Computed values

Formula & Case & Method & Remark & Lower limit of log10 of the uptake rate on Ru(0001) over that on HfO2 (150 °C) & Upper limit of log10 of the uptake rate on Ru(0001) over that on HfO2 (150 °C) \\
\hline
bare Ru(0001) vs. a-HfO2 (6.7 OH/nm²) & initial uptake of HfCl4 after the inhibitor 2,2,6,6-tetramethyl-3,5-heptanedione (enol) (100 Pa; a full layer wherever it stays), P_prec = 10 Pa & transition-state theory on rev-vdW-DF2//r2SCAN+rVV10 (no better than guessing on published processes) & this method missed its lab check on sticking probabilities; first steps on ideal surfaces, not a film's selectivity; one patch of a glass that a learned potential made; the limits are for a further step that takes 1 s or no time; this approach missed its lab check on selectivity; uptake on Ru(0001) is rough & 8.1 & 11.0 \\